Q: What does TPSS give for a 2D form of GePH6F (remark: doubtful)?
A: The electron affinity is 2.8 eV.

Task: estimate the r²SCAN result for a 2D form of MoS2 (molybdenum disulphide).
Answer: electron affinity 4.4 eV